## gaseous C6H5Cl, name: chlorobenzene
binary-encounter-Bethe (BEB) theory on G0W0 levels//ωB97X-D3(BJ) results
remark: not checked against measurements
electron energy at the peak of the ionization cross section: 72 eV

## gaseous Al(CF3)Cl2, name: dichloro(trifluoromethyl)aluminium
binary-encounter-Bethe (BEB) theory on G0W0 levels//ωB97X-D3(BJ) results
remark: not checked against measurements
electron energy at the peak of the ionization cross section: 85 eV